We ran MACE-MPA-0 (machine-learned potential) on a (110)-oriented tetragonal RhPt4Al5 surface in P4/m (film 4.8 angstroms in thickness) and found that its surface energy σ is 1.7 J/m^2.
When the (100) surface of In4PAs2Sb in I-42m (12.3 Å film) is calculated with HISS (remark: doubtful: it includes the strain energy of another functional's geometry), the surface energy σ is 1.1 J/m^2.